DFT results

c-silicon, substitutional Tl dopant (Tl(Si)), charge -1 by PBEsol (partly with r²SCAN force constants) + T-matrix (remark: not checked against measurements) -> lowest resonance frequency of phonon scattering from scattering phase shifts, sharp and broad resonances alike 1.6 THz
baddeleyite (zirconium oxide), Al–H complex (Al(Zr)–Hᵢ), charge +1, spin 1/2, about C1 symmetry, nucleus: O with 4 Zr at 2.15 to 2.33 Å, 2.54 Å from the atom with the most spin by DD-PBE0 on HSE06 geometries (remark: a lower, rearranged state exists) -> isotropic hyperfine interaction with the oxygen-17 nucleus -5.54 MHz, anisotropic ¹⁷O hyperfine coupling constant b (A∥ = a + 2b) -4.27 MHz, e²qQ/h for ¹⁷O -0.83 MHz, N↑ − N↓ in the atom's Voronoi cell 0.022 electrons
Al(CH3)2Cl adsorbed on Al-terminated RuAl(100) precovered with 1.9 chd per nm², 1.61 nm² cell, chd: 1,3-cyclohexadiene by optB88-vdW//rev-vdW-DF2 (remark: the same calculation in rev-vdW-DF2 missed its lab check on clean surfaces; the clean surface's cell may differ in width) -> change in E_ads with respect to the pristine surface (positive = less strongly bound) -0.08 eV
alpha-gallium(III) nitride, F–Zn complex (F(N)–Zn(Ga)), charge 0, spin 1/2, about C1 symmetry, nucleus: F with 2 Ga at 1.98 to 1.99 Å and 1 Zn at 2.20 Å, part of the defect, 2.64 Å from the atom with the most spin by r²SCAN on HSE06 geometries (remark: this charge is never the stable one; in a test radical the isotropic part was over 25% off the all-electron value) -> isotropic ¹⁹F hyperfine coupling constant 1236 MHz, anisotropic ¹⁹F hyperfine constant b (A∥ = a + 2b) 90.2 MHz
amorphous oxide with a metal composition of In:Ga:Zn = 1:2:1, Ga atom (bonded to 5 O; 3.56 Å from the defect) at interstitial H (charge +1; as a hydroxyl; nearest metals Ga at 2.3 Å, In at 2.6 Å, Ga at 2.8 Å, Ga at 2.8 Å and Ga at 2.9 Å) by HSE06 on r²SCAN geometries (remark: such values missed their lab check; a learned potential made the glass; the sign means little, as η is near 1) -> ⁷¹Ga quadrupolar coupling constant C_Q 8.3 MHz
4H-silicon carbide, Sc dopant on a C site (Sc(C)), 4H polytype, hexagonal (h) C site, charge +3, 2 unpaired electrons, Sc relaxed off the site, like an interstitial beside a vacancy by DFT (r2SCAN) -> smallest eigenvalue of the on-site force-constant matrix of Sc 15.8 eV/Å², intermediate principal value of the onsite force-constant tensor Φ_ii of the scandium atom 25.0 eV/Å², maximum principal value of the onsite force-constant tensor Φ_ii of the scandium atom 28.0 eV/Å²
diamond-cubic germanium [Fd-3m], C–F complex (C(Ge)–Fᵢ), at the measured lattice, charge +1, Cs symmetry, local vibrational mode: the 3rd highest of 4, mainly a stretch of Ge-F by DFT-PBEsol -> harmonic vibrational frequency (64-site supercell, single k-point) 465 cm^-1
CH₃OH* + Br* → CH₃O* + HBr* on Mo(321) predosed to 6.3 Br per nm², 1.11 nm² cell by rev-vdW-DF2 (remark: this method missed its lab check on clean surfaces' barriers; it binds differently on the clean surface) -> coverage-induced shift of the transition-state energy from its clean-surface value, both relative to the gas phase 0.82 eV
initially bare ZrN(100), after adsorbing 7.2 H per nm², removal of one surface atom as NH3(g), 0.84 nm² cell by rev-vdW-DF2//r²SCAN+rVV10 (remark: not checked against measurements; a rebuilt layer, which a real surface needn't reach; an upper bound) -> removal energy of the most easily removed site found, with surface species providing any ligands 2.78 eV
monoclinic IGZO [P2/m], N interstitial (Nᵢ), Ga and Zn ordered in rows, charge 0, spin 1/2, about Cs symmetry, nucleus: O with 1 Zn at 1.99 Å and 3 In at 2.13 to 2.18 Å, 3.84 Å from the atom with the most spin, mean of 2 alike by DD-PBE0 on HSE06 geometries -> isotropic hyperfine interaction with the oxygen-17 nucleus -4.08 MHz, anisotropic ¹⁷O hyperfine coupling constant b (A∥ = a + 2b) -1.38 MHz, e²qQ/h for ¹⁷O 0.99 MHz, N↑ − N↓ in the atom's Voronoi cell 0.007 electrons
a-HfO₂ surface with an areal OH density of 6.7 × 10¹⁴ cm⁻², reaction O-Zr(C5H5)(NMe2)2* + H2O → O-Zr(C5H5)(NMe2)(OH)* + HNMe2 (co-reactant's ligand exchange; following O-H* + ZrCp(NMe2)3 → O-Zr(C5H5)(NMe2)2* + HNMe2; the grafted Zr is bonded to one O and one OH of the surface), 1.19 nm² cell by transition-state theory on rev-vdW-DF2//r²SCAN+rVV10 (remark: r2SCAN+rVV10 missed its lab check on barriers; one patch of a glass that a learned potential made) -> log10 of the reaction rate per free site (s⁻¹) from the gas phase at 1 Torr and 100 °C 4.5, log10 of the reaction rate per free site (s⁻¹) from the gas phase at 1 Torr and 200 °C 3.9, log10 of the reaction rate per free site (s⁻¹) from the gas phase at 1 Torr and 300 °C 3.5, log10 of the reaction rate per free site (s⁻¹) from the gas phase at 1 Torr and 400 °C 3.2, base-10 logarithm of the forward reaction rate constant (s⁻¹) from the adsorbed complex at 100 °C 5.4, base-10 logarithm of the forward reaction rate constant (s⁻¹) from the adsorbed complex at 200 °C 6.7
hexagonal Ti₂AlC [P6₃/mmc], He bound to the Ti vacancy, He next to 3 Ti, one Al atom moved from its own site to a site of Ti by PBEsol on rescaled r²SCAN geometries (remark: not checked against measurements; the lone vacancy reconstructs, with one Al atom moved from its own site to a site of Ti) -> binding energy E_b between the vacancy and the He interstitial (zero-point vibrations omitted, positive if binding is favourable) 1.83 eV, vacancy trap binding energy for the helium interstitial (attraction positive, r2SCAN ZPVE included) 1.85 eV